compound  space group  system  method  result
NbWAl2N4  P3m1  -  PBE  density of states within about 0.4 eV of the Fermi level 0.543 states/eV per atom
rhombohedral InAlN2 (indium aluminum nitride)  R3m, No. 160  under uniaxial strain of -1.6% in the [0001] direction  PBE+D3  hole mass (harmonic mean over directions) 0.348 m_e; energy relative to the unstrained cell 3.154 meV/atom; uniaxial stress, positive in tension -4.765 GPa